Simulation summary

Interstitial Mo in zinc-blende GaAs (space group F-43m) (net spin 2 μB at charge +2 and 1 μB at charge +1) was studied in r2SCAN + one-dimensional multiphonon theory with HSE06 coupling (remark: from an extrapolated curve; other routes probably dominate; such values missed their lab check badly, and real capture can be far faster), where its direct multiphonon capture cross-section at 300 K (electron capture at charge +2) equals 3.7e-23 cm².